Simulation summary

| compound | symmetry | theory | ΔE_mix vs. R-3m CuInO2 and R-3m CuInS2 [meV/atom] |
|---|---|---|---|
| CuInSO | C2/m, #12 | RPA@r2SCAN | 55.28 |